{"compound": "WN", "space_group": "Pm-3m", "system": "dissolved Li, rich limits set by the pure elements or spontaneous vacancies, ignoring other compounds", "method": "r2SCAN meta-GGA", "remark": "not checked against measurements", "W-rich equilibrium activation enthalpy of interstitial diffusion, with its most stable site as the zero of energy [eV]": 7.10, "N-rich equilibrium activation enthalpy of interstitial diffusion, with its most stable site as the zero of energy [eV]": 7.10}
{"compound": "TiN", "space_group": "Fm-3m, No. 225", "system": "Ag in solid solution, rich limits set by the pure elements or spontaneous vacancies, ignoring other compounds", "method": "r2SCAN meta-GGA", "remark": "not checked against measurements", "Ti-rich equilibrium activation enthalpy of interstitial diffusion, with its most stable site as the zero of energy [eV]": 7.48, "N-rich equilibrium activation enthalpy of interstitial diffusion, with its most stable site as the zero of energy [eV]": 9.69}
{"compound": "TiC", "space_group": "Fm-3m, No. 225", "system": "Au in solid solution, rich limits set by the pure elements or spontaneous vacancies, ignoring other compounds", "method": "RPBE on r2SCAN geometries", "remark": "not checked against measurements", "Ti-rich equilibrium activation enthalpy of interstitial diffusion, with its most stable site as the zero of energy [eV]": 7.25, "C-rich equilibrium activation enthalpy of interstitial diffusion, with its most stable site as the zero of energy [eV]": 6.75}
{"compound": "MoN", "space_group": "Pnma, No. 62", "system": "Co in solid solution, rich limits set by the pure elements or spontaneous vacancies, ignoring other compounds", "method": "r2SCAN meta-GGA", "remark": "not checked against measurements; the perfect host can distort, which makes this less sure; this route is in doubt", "Mo-rich equilibrium activation enthalpy of interstitial diffusion, with its most stable site as the zero of energy [eV]": 6.12, "N-rich equilibrium activation enthalpy of interstitial diffusion, with its most stable site as the zero of energy [eV]": 7.15}
{"compound": "CoSi2", "space_group": "Fm-3m, No. 225", "system": "Pt in solid solution, rich limits set by the pure elements or spontaneous vacancies, ignoring other compounds", "method": "PBEsol on r2SCAN geometries", "remark": "not checked against measurements", "Co-rich equilibrium activation enthalpy of interstitial diffusion, with its most stable site as the zero of energy [eV]": 3.13, "Si-rich equilibrium activation enthalpy of interstitial diffusion, with its most stable site as the zero of energy [eV]": 4.12}
{"compound": "TaC", "space_group": "Fm-3m, No. 225", "system": "Si in solid solution, rich limits set by the pure elements or spontaneous vacancies, ignoring other compounds", "method": "r2SCAN meta-GGA", "remark": "not checked against measurements", "Ta-rich equilibrium activation enthalpy of interstitial diffusion, with its most stable site as the zero of energy [eV]": 7.74, "C-rich equilibrium activation enthalpy of interstitial diffusion, with its most stable site as the zero of energy [eV]": 8.37}
{"compound": "ZrN", "space_group": "Fm-3m, No. 225", "system": "Na in solid solution, rich limits set by the pure elements or spontaneous vacancies, ignoring other compounds", "method": "optB86b-vdW on r2SCAN geometries", "remark": "not checked against measurements", "Zr-rich equilibrium activation enthalpy of interstitial diffusion, with its most stable site as the zero of energy [eV]": 8.03, "N-rich equilibrium activation enthalpy of interstitial diffusion, with its most stable site as the zero of energy [eV]": 10.85}
{"compound": "Nb2N", "space_group": "P-31m, No. 162", "system": "Mo in solid solution, rich limits set by the pure elements or spontaneous vacancies, ignoring other compounds", "method": "RPBE on r2SCAN geometries", "remark": "not checked against measurements; a lower, disordered structure isn't counted; this route is in doubt", "Nb-rich equilibrium activation enthalpy of interstitial diffusion, with its most stable site as the zero of energy [eV]": 6.72, "N-rich equilibrium activation enthalpy of interstitial diffusion, with its most stable site as the zero of energy [eV]": 7.94}
{"compound": "Mo2N", "space_group": "I4_1/amd, No. 141", "system": "Au in solid solution, rich limits set by the pure elements or spontaneous vacancies, ignoring other compounds", "method": "optB86b-vdW on r2SCAN geometries", "remark": "not checked against measurements; the host's order may not be its lowest; the perfect host can distort, which makes this less sure; a lower, rearranged form of the interstitial may be missing; this route is in doubt", "Mo-rich equilibrium activation enthalpy of interstitial diffusion, with its most stable site as the zero of energy [eV]": 6.05, "N-rich equilibrium activation enthalpy of interstitial diffusion, with its most stable site as the zero of energy [eV]": 6.30}
{"compound": "W2C", "space_group": "P-31m, No. 162", "system": "Ni in solid solution, rich limits set by the pure elements or spontaneous vacancies, ignoring other compounds", "method": "RPBE on r2SCAN geometries", "remark": "not checked against measurements", "W-rich equilibrium activation enthalpy of interstitial diffusion, with its most stable site as the zero of energy [eV]": 4.00, "C-rich equilibrium activation enthalpy of interstitial diffusion, with its most stable site as the zero of energy [eV]": 4.05}
{"compound": "NbN", "space_group": "P-6m2, No. 187", "system": "W in solid solution, rich limits set by the pure elements or spontaneous vacancies, ignoring other compounds", "method": "PBEsol on r2SCAN geometries", "remark": "not checked against measurements; this route is in doubt", "Nb-rich equilibrium activation enthalpy of interstitial diffusion, with its most stable site as the zero of energy [eV]": 13.18, "N-rich equilibrium activation enthalpy of interstitial diffusion, with its most stable site as the zero of energy [eV]": 15.84}
{"compound": "NiSi", "space_group": "Pnma", "system": "dissolved Ag, rich limits set by the pure elements or spontaneous vacancies, ignoring other compounds", "method": "PBEsol on r2SCAN geometries", "remark": "not checked against measurements", "Ni-rich equilibrium activation enthalpy of interstitial diffusion, with its most stable site as the zero of energy [eV]": 4.14, "Si-rich equilibrium activation enthalpy of interstitial diffusion, with its most stable site as the zero of energy [eV]": 3.69}
{"compound": "Ta", "space_group": "P4_2/mnm, No. 136", "system": "Co in solid solution", "method": "optB86b-vdW on r2SCAN geometries", "remark": "the same calculation in r2SCAN missed its lab check", "activation energy for interstitial diffusion at equilibrium, referenced to the most stable site [eV]": 2.65}
{"compound": "Ti2N", "space_group": "P42/mnm", "system": "dissolved Ag, rich limits set by the pure elements or spontaneous vacancies, ignoring other compounds", "method": "r2SCAN meta-GGA", "remark": "not checked against measurements", "Ti-rich equilibrium activation enthalpy of interstitial diffusion, with its most stable site as the zero of energy [eV]": 1.72, "N-rich equilibrium activation enthalpy of interstitial diffusion, with its most stable site as the zero of energy [eV]": 3.92}
{"compound": "ZrB2", "space_group": "P6/mmm, No. 191", "system": "Co in solid solution, rich limits set by the pure elements or spontaneous vacancies, ignoring other compounds", "method": "optB86b-vdW on r2SCAN geometries", "remark": "not checked against measurements; may not be converged with the cell's size; this route is in doubt", "Zr-rich equilibrium activation enthalpy of interstitial diffusion, with its most stable site as the zero of energy [eV]": 6.27, "B-rich equilibrium activation enthalpy of interstitial diffusion, with its most stable site as the zero of energy [eV]": 5.94}
{"compound": "MoSi2", "space_group": "I4/mmm, No. 139", "system": "Ni in solid solution, rich limits set by the pure elements or spontaneous vacancies, ignoring other compounds", "method": "r2SCAN meta-GGA", "remark": "not checked against measurements; may not be converged with the cell's size; this route is in doubt", "Mo-rich equilibrium activation enthalpy of interstitial diffusion, with its most stable site as the zero of energy [eV]": 4.49, "Si-rich equilibrium activation enthalpy of interstitial diffusion, with its most stable site as the zero of energy [eV]": 4.43}
{"compound": "VN", "space_group": "P-6m2, No. 187", "system": "Cu in solid solution, rich limits set by the pure elements or spontaneous vacancies, ignoring other compounds", "method": "r2SCAN meta-GGA", "remark": "not checked against measurements", "V-rich equilibrium activation enthalpy of interstitial diffusion, with its most stable site as the zero of energy [eV]": 6.84, "N-rich equilibrium activation enthalpy of interstitial diffusion, with its most stable site as the zero of energy [eV]": 9.55}
{"compound": "Ta4N3", "space_group": "I4/mmm", "system": "dissolved W, an ordered alloy, rich limits set by the pure elements or spontaneous vacancies, ignoring other compounds", "method": "optB86b-vdW on r2SCAN geometries", "remark": "not checked against measurements", "Ta-rich equilibrium activation enthalpy of interstitial diffusion, with its most stable site as the zero of energy [eV]": 10.21, "N-rich equilibrium activation enthalpy of interstitial diffusion, with its most stable site as the zero of energy [eV]": 11.00}
{"compound": "WC", "space_group": "P-6m2, No. 187", "system": "Na in solid solution, rich limits set by the pure elements or spontaneous vacancies, ignoring other compounds", "method": "r2SCAN meta-GGA", "remark": "not checked against measurements", "W-rich equilibrium activation enthalpy of interstitial diffusion, with its most stable site as the zero of energy [eV]": 6.85, "C-rich equilibrium activation enthalpy of interstitial diffusion, with its most stable site as the zero of energy [eV]": 7.32}
{"compound": "Ta4N5", "space_group": "I4/m, No. 87", "system": "Cu in solid solution, rich limits set by the pure elements or spontaneous vacancies, ignoring other compounds", "method": "PBEsol on r2SCAN geometries", "remark": "not checked against measurements; this route is in doubt", "Ta-rich equilibrium activation enthalpy of interstitial diffusion, with its most stable site as the zero of energy [eV]": 5.66, "N-rich equilibrium activation enthalpy of interstitial diffusion, with its most stable site as the zero of energy [eV]": 6.05}
{"compound": "NbC", "space_group": "Fm-3m", "system": "dissolved W, rich limits set by the pure elements or spontaneous vacancies, ignoring other compounds", "method": "r2SCAN meta-GGA", "remark": "not checked against measurements; this route is in doubt", "Nb-rich equilibrium activation enthalpy of interstitial diffusion, with its most stable site as the zero of energy [eV]": 10.11, "C-rich equilibrium activation enthalpy of interstitial diffusion, with its most stable site as the zero of energy [eV]": 10.17}
{"compound": "WSi2", "space_group": "I4/mmm, No. 139", "system": "Ti in solid solution, rich limits set by the pure elements or spontaneous vacancies, ignoring other compounds", "method": "r2SCAN meta-GGA", "remark": "not checked against measurements; may not be converged with the cell's size; this route is in doubt", "W-rich equilibrium activation enthalpy of interstitial diffusion, with its most stable site as the zero of energy [eV]": 8.09, "Si-rich equilibrium activation enthalpy of interstitial diffusion, with its most stable site as the zero of energy [eV]": 9.02}
{"compound": "TiB2", "space_group": "P6/mmm, No. 191", "system": "Ru in solid solution, rich limits set by the pure elements or spontaneous vacancies, ignoring other compounds", "method": "r2SCAN meta-GGA", "remark": "not checked against measurements; may not be converged with the cell's size; this route is in doubt", "Ti-rich equilibrium activation enthalpy of interstitial diffusion, with its most stable site as the zero of energy [eV]": 7.09, "B-rich equilibrium activation enthalpy of interstitial diffusion, with its most stable site as the zero of energy [eV]": 10.45}
{"compound": "Ta2N", "space_group": "P-31m, No. 162", "system": "Ag in solid solution, rich limits set by the pure elements or spontaneous vacancies, ignoring other compounds", "method": "optB86b-vdW on r2SCAN geometries", "remark": "not checked against measurements", "Ta-rich equilibrium activation enthalpy of interstitial diffusion, with its most stable site as the zero of energy [eV]": 5.49, "N-rich equilibrium activation enthalpy of interstitial diffusion, with its most stable site as the zero of energy [eV]": 7.04}